BiCaO3 (P2_1/c); r2SCAN+SOC (remark: The undoped crystal's own electrons and holes change the coefficient by 10 μV/K or more up to 10¹⁹ per cm³ at 900 K, and the second set's often at heavier doping and lower temperature too. Those values hang on the gap, and on giving electrons and holes the same relaxation time. r2SCAN usually makes a gap too narrow. HSE06 gives these bands a gap of 1.44 eV); 600 K thermoelectric power (TEP) without doping -227 uV/K; 900 K thermoelectric power (TEP) without doping -187 uV/K
3R-WSe2 (R3m); HSE06+SOC; thermopower S (undoped, a direction, 900 K) -4 uV/K; intrinsic c-axis thermopower at 900 K -441 uV/K
PbPo (Fm-3m); HSE06+SOC; 300 K thermoelectric power (TEP) without doping 65 uV/K; 600 K thermoelectric power (TEP) without doping 55 uV/K; 900 K thermoelectric power (TEP) without doping 40 uV/K
Cd3O2S (Cc); r2SCAN+SOC (remark: The undoped crystal's own electrons and holes change the coefficient by 10 μV/K or more up to 10¹⁹ per cm³ at 600 K and up to 10²⁰ at 900 K, and the second set's often at heavier doping and lower temperature too. Those values, of which some even have their sign reversed, hang on the gap, and on giving electrons and holes the same relaxation time. r2SCAN usually makes a gap too narrow. HSE06 gives these bands a gap of 1.14 eV); 300 K thermoelectric power (TEP) without doping -565 uV/K; 600 K thermoelectric power (TEP) without doping -291 uV/K; 900 K thermoelectric power (TEP) without doping -200 uV/K
parkerite-type Bi2Pd3Se2; r2SCAN+SOC (remark: The undoped crystal's own electrons and holes change the coefficient by 10 μV/K or more up to 10²¹ per cm³ at 300 K, up to 10²¹ at 600 K and up to 10²¹ at 900 K, and the second set's often at heavier doping and lower temperature too. Those values, of which some even have their sign reversed, hang on the overlap, and on giving electrons and holes the same relaxation time. r2SCAN can close a real gap. HSE06 gives these bands no gap); thermoelectric power of the undoped crystal along its lowest-resistivity direction at room temperature -7 uV/K; thermoelectric power of the undoped crystal along its lowest-resistivity direction at 600 K -13 uV/K; thermoelectric power of the undoped crystal along its lowest-resistivity direction at 900 K -17 uV/K; undoped Seebeck coefficient along the second-best conducting direction at room temperature -7 uV/K; undoped Seebeck coefficient along the second-best conducting direction at 600 K -13 uV/K; undoped Seebeck coefficient along the second-best conducting direction at 900 K -17 uV/K
CdGeN2 (I-42d); r2SCAN+SOC (remark: The undoped crystal's own electrons and holes change the coefficient by 10 μV/K or more up to 10¹⁸ per cm³ at 900 K, and the second set's often at heavier doping and lower temperature too. Those values hang on the gap, and on giving electrons and holes the same relaxation time. r2SCAN usually makes a gap too narrow. HSE06 gives these bands a gap of 2.03 eV); thermopower S (undoped, a direction, 900 K) -510 uV/K; intrinsic c-axis thermopower at 900 K -581 uV/K
Cu2Ba3Rb2Sb2S10 (C2/m); r2SCAN+SOC (remark: The undoped crystal's own electrons and holes change the coefficient by 10 μV/K or more up to 10¹⁸ per cm³ at 900 K, and the second set's often at heavier doping and lower temperature too. Those values hang on the gap, and on giving electrons and holes the same relaxation time. r2SCAN usually makes a gap too narrow. HSE06 gives these bands a gap of 2.30 eV); 900 K thermoelectric power (TEP) without doping -328 uV/K
Cd2Ba2As3 (C2/m); HSE06+SOC; thermoelectric power of the undoped crystal along its lowest-resistivity direction at 600 K 61 uV/K; thermoelectric power of the undoped crystal along its lowest-resistivity direction at 900 K 47 uV/K; undoped Seebeck coefficient along the second-best conducting direction at 600 K -234 uV/K; undoped Seebeck coefficient along the second-best conducting direction at 900 K -148 uV/K; Seebeck coefficient α without doping (third most conductive axis, T = 600 K) -274 uV/K; Seebeck coefficient α without doping (third most conductive axis, T = 900 K) -201 uV/K
BiLa2O5 (P2_1/c); r2SCAN+SOC (remark: The undoped crystal's own electrons and holes change the coefficient by 10 μV/K or more up to 10²⁰ per cm³ at 300 K, up to 10²⁰ at 600 K and up to 10²¹ at 900 K, and the second set's often at heavier doping and lower temperature too. Those values, of which some even have their sign reversed, hang on the gap, and on giving electrons and holes the same relaxation time. r2SCAN usually makes a gap too narrow. HSE06 gives these bands a gap of 0.11 eV); thermoelectric power of the undoped crystal along its lowest-resistivity direction at room temperature -24 uV/K; thermoelectric power of the undoped crystal along its lowest-resistivity direction at 600 K -26 uV/K; thermoelectric power of the undoped crystal along its lowest-resistivity direction at 900 K -24 uV/K; undoped Seebeck coefficient along the second-best conducting direction at room temperature 58 uV/K; undoped Seebeck coefficient along the second-best conducting direction at 600 K 70 uV/K; undoped Seebeck coefficient along the second-best conducting direction at 900 K 67 uV/K
BaCaAg2P2 (P-3m1); r2SCAN+SOC (remark: The undoped crystal's own electrons and holes change the coefficient by 10 μV/K or more up to 10¹⁹ per cm³ at 600 K and up to 10¹⁹ at 900 K, and the second set's often at heavier doping and lower temperature too. Those values hang on the gap, and on giving electrons and holes the same relaxation time. r2SCAN usually makes a gap too narrow. HSE06 gives these bands a gap of 0.56 eV); 300 K thermoelectric power (TEP) without doping 234 uV/K; 600 K thermoelectric power (TEP) without doping 132 uV/K; 900 K thermoelectric power (TEP) without doping 93 uV/K
stannite-type HgCu2GeS4; r2SCAN+SOC (remark: The undoped crystal's own electrons and holes change the coefficient by 10 μV/K or more up to 10¹⁹ per cm³ at 600 K and up to 10²⁰ at 900 K, and the second set's often at heavier doping and lower temperature too. Those values, of which some even have their sign reversed, hang on the gap, and on giving electrons and holes the same relaxation time. r2SCAN usually makes a gap too narrow. HSE06 gives these bands a gap of 1.09 eV); 300 K thermoelectric power (TEP) without doping -384 uV/K; 600 K thermoelectric power (TEP) without doping -175 uV/K; 900 K thermoelectric power (TEP) without doping -118 uV/K
pyrite-type PtP2; HSE06+SOC; 900 K thermoelectric power (TEP) without doping 648 uV/K